With r²SCAN+SOC, we obtain for electron transport in monoclinic NbTaO5 in #9 a highest power factor over relaxation time (300 K) of 6.5 ×10¹⁰ W/(m K² s), a highest power factor over relaxation time (600 K) of 16 ×10¹⁰ W/(m K² s) and a highest power factor over relaxation time (900 K) of 21 ×10¹⁰ W/(m K² s).